Calculated properties

MoO2Cl adsorbed on the Mo (110) facet was studied in detailed balance with unit sticking on optB88-vdW//rev-vdW-DF2 (remark: the same calculation in rev-vdW-DF2 missed its lab check on binding energies; some starts fell apart, so it may be short-lived), where its base-10 logarithm of the desorption rate constant in s⁻¹ at 200 °C equals -38.9, its base-10 logarithm of the desorption rate constant in s⁻¹ at 300 °C equals -28.9 and its base-10 logarithm of the desorption rate constant in s⁻¹ at 400 °C equals -21.8.